Compound  Space group  System  Functional  Remark  Result
SnP2O6  C2221  119Sn Mössbauer spectrum  r²SCAN  -  δ(Sn) relative to CaSnO3 or SnO2 3.57 mm/s; Sn quadrupole splitting 1.51 mm/s; Vzz(Sn) -18.0 ×10²¹ V/m²; EFG asymmetry parameter η at the Sn site 0.20
Sc6Si2SbSe3  C2/m  -  r²SCAN  -  shear modulus 50.6 GPa; Young modulus 125 GPa; Poisson's ratio 0.23; crystal density 4.41 g/cm³; bulk modulus under hydrostatic loading 78.0 GPa; universal anisotropic index 0.36
gamma′-Fe4N  Pm-3m  -  r2SCAN with spin–orbit coupling  -  orbital moment of N for a-axis magnetisation 0.002 μ_B
SrKSb  P4/nmm  -  r2SCAN+rVV10 shifted to the HSE06 gap  -  theoretical absorption threshold measured from the band-gap energy 0.13 eV; direct absorption edge (α = 10 μm⁻¹) 2.39 eV; absorption coefficient at 589 nm from direct transitions 2.4 per μm; photovoltaic efficiency limit of a 0.5 μm film from direct optical transitions 21.0 %
Rb2SiOSe2  C2/m  -  r2SCAN+rVV10  elastically unstable  elastic modulus c44 -5.7 GPa; elastic modulus c55 13.8 GPa; elastic modulus c66 -1.6 GPa; elastic modulus c15 0.7 GPa; elastic modulus c25 -1.3 GPa; elastic modulus c35 -5.8 GPa
La6BiSb2As3  C2/m  -  r2SCAN+rVV10  -  theoretical band gap in the presence of spin-orbit coupling 0.00 eV
SnEu2  P63/mmc  -  r²SCAN  -  minimum Eu–Sn interatomic distance 3.22 angstrom; distance between nearest europium atoms 3.60 angstrom
Fe5Mn2Ta  I4/mmm  -  r²SCAN  -  worst-axis ρ0λ 43.0 ×10⁻¹⁶ Ω m²
RuCr6Si  Pm-3  -  r²SCAN  -  Vzz(Cr) -2.92 ×10²¹ V/m²; EFG asymmetry parameter η at the Cr site 0.19; absolute value of eQV_zz/h at the chromium nucleus 10.6 MHz; frequency of the uppermost Cr NQR line 5.33 MHz; Vzz(Ru) 5.54 ×10²¹ V/m²; EFG asymmetry parameter η at the Ru site 0.00
In3Pt12Mn  P4/mmm  -  r²SCAN  -  formation energy -0.4 eV/atom
CuCr2P4O14  P21/c  -  r2SCAN+U  -  shear modulus 55.3 GPa; Young modulus 131 GPa; Poisson's ratio 0.19; crystal density 3.29 g/cm³; bulk modulus under hydrostatic loading 67.6 GPa; universal anisotropic index 0.75
MgBr2·9H2O  C2/c  -  r2SCAN+rVV10  -  oxygen 2p occupation number per atom 5.1; centre of gravity of the occupied O 2p states with respect to the top of the valence band -4.13 eV; hydrogen 1s occupation number per atom 0.4; centre of gravity of the occupied H 1s states with respect to the top of the valence band -6.95 eV; bromine 4p occupation number per atom 5.6; centre of gravity of the occupied Br 4p states with respect to the top of the valence band -0.37 eV
PaSc2Rb2Se6  C2/m  -  r2SCAN+rVV10  -  average volume of rubidium atoms by Bader partitioning 28.9 Å^3; average volume of scandium atoms by Bader partitioning 11.0 Å^3; average volume of protactinium atoms by Bader partitioning 21.1 Å^3; average volume of selenium atoms by Bader partitioning 37.2 Å^3
Au2CuTe4  C2/m  -  r²SCAN  -  shear modulus 17.3 GPa; Young modulus 48.2 GPa; Poisson's ratio 0.39; crystal density 9.40 g/cm³; bulk modulus under hydrostatic loading 72.2 GPa; universal anisotropic index 0.22
Sn6InBa  Amm2  -  r²SCAN  -  ratio of absorption cross-section to particle volume for a small sphere suspended in water at wavelengths of 400 to 700 nm 12 μm²/μm³; ratio of absorption cross-section to particle volume for a small sphere suspended in water at wavelengths of 700 to 1350 nm 2.8 μm²/μm³
C26H8F2N4S4  P-1  -  r2SCAN+rVV10  -  mean atoms-in-molecules (AIM) charge on C 0.16 e; mean atoms-in-molecules (AIM) charge on H 0.13 e; mean atoms-in-molecules (AIM) charge on N -1.24 e; mean atoms-in-molecules (AIM) charge on S 0.31 e; mean atoms-in-molecules (AIM) charge on F -0.68 e
SrKPSe4  P21/m  -  r2SCAN+rVV10  -  effective hole mass parallel to b 0.33 m₀; hole effective mass at 11° from the c axis 5.8 m₀; hole effective mass at 11° from the normal to the bc plane 16 m₀
KNdS2O8  P-1  -  r²SCAN  -  bulk modulus B 40 GPa
Ir2TaScLa  I-4m2  -  r²SCAN  -  tantalum 5d occupation number per atom 3.9; centre of gravity of the occupied Ta 5d states with respect to the Fermi energy -2.42 eV; iridium 5d occupation number per atom 8.0; centre of gravity of the occupied Ir 5d states with respect to the Fermi energy -3.12 eV
Ga2BaB2O7  Cmcm  -  r²SCAN  -  boron 2p occupation number per atom 1.1; centre of gravity of the occupied B 2p states with respect to the top of the valence band -4.51 eV; oxygen 2p occupation number per atom 5.0; centre of gravity of the occupied O 2p states with respect to the top of the valence band -2.29 eV
ScGaGe  Cmcm  -  r²SCAN  -  hyperbolic window width 0.00 eV; absorptive part ε2 of the interband dielectric function averaged from 800 to 2500 nm 42
Mg4ScCa  C2/m  -  r²SCAN  -  unscreened Drude plasma frequency ħω_p 4.18 eV; minimum unscreened ħω_p over polarizations 3.96 eV; lowest plasmon frequency 10.77 eV; localised surface plasmon Q factor (−ε1/ε2) for 633 nm light 0.45; total solar absorptance of an opaque surface 32 %; T_lum (film thickness 10 nm) 26 %
W2Cr  Cmcm  -  r²SCAN  -  worst-axis ρ0λ 10.5 ×10⁻¹⁶ Ω m²
TbNi12B6  R-3m  -  r²SCAN  -  interband contribution to ε2 at 0.5 eV 89; interband contribution to ε2 at 0.75 eV 59; interband contribution to ε2 at 1 eV 37; interband contribution to ε2 at 1.25 eV 29; interband contribution to ε2 at 1.5 eV 24; interband contribution to ε2 at 2 eV 16